Computed values

LaYO2 in R-3m
functional: r2SCAN
D_calc: 5.13 g/cc
decomposition energy ΔE_d (compound minus competing phases): 132 meV/atom
density of states at the Fermi energy: 0.15 per eV per atom

tetragonal MnIr4 in I4/m, (101)-oriented surface
functional: r2SCAN
surface energy per unit area: 2.8 J m-2

cubic Ni2FeO4 in Fd-3m
functional: r2SCAN
total magnetic moment per atom: 0.3 Bohr magnetons per atom

rhombohedral HgGa4Sb4Te in R3m
functional: HSE06
computed smallest valence-to-conduction band separation at the same k-point: 0.56 eV
computed band gap including spin-orbit coupling: 0.28 eV

monoclinic Ba2Ti6O13 in C2/m, element: Ti
functional: PBEsol+U+V (U and V by linear response)
highest PBEsol+U+V on-site magnetic moment: 0.60 Bohr magnetons

RuSi31 in Cm
functional: r2SCAN
E_f: 0.0 eV/atom

Fe2Co2Al in R-3m, (01-15) surface
functional: r2SCAN
r2SCAN E_ads(H2O, molecular): -0.56 eV

WGa31Sb24As8 in Cm
functional: r²SCAN+rVV10
remark: the magnetic order is undecided
highest magnetic moment on any atom: 0.56 Bohr magnetons
μ_0M: 0.01 T
energetic preference for ferromagnetism over the lowest-lying alternative ordering: 0.0 meV per magnetic atom

orthorhombic BaCaGe in Pnma
functional: r²SCAN+rVV10
modulus of rigidity: 20 GPa
modulus of elasticity in tension: 51 GPa

trigonal Fe7Ni2 in P-3m1, C in an interstitial position
functional: r2SCAN
binding energy of a single interstitial C atom: -1.55 eV
excess volume of the cell with one added C atom over the pristine cell: 6.2 Å^3
change in total magnetic moment of the cell on adding one C atom: -1.96 Bohr magnetons

Tl4Si5O12 in C2/c
functional: HSE06
computed E_gap: 4.1 eV

double perovskite NiMnSc2O6, neutral missing O atom, O-rich
functional: r²SCAN+U
E_f: 4.1 eV